{"formula": "monoclinic PuNpTl2S4", "sg": "P2/m", "xc": "r2SCAN+rVV10", "mean Bader basin volume (Tl) [Å³]": 30.4, "mean Bader basin volume (Np) [Å³]": 20.9, "mean Bader basin volume (Pu) [Å³]": 20.6, "mean Bader basin volume (S) [Å³]": 28.5}
{"formula": "orthorhombic CdSrK2P2", "sg": "Pmc2_1", "xc": "r2SCAN+rVV10", "electron density of states mass [m_e]": 0.19, "effective density of conduction states at 300 K [per cm³]": 2.1e+18, "distance to the next conduction band [eV]": 1.17, "hole mass [m_e]": 1.2, "hole density of states mass [m_e]": 2.3, "effective density of valence states at 300 K [per cm³]": 8.9e+19}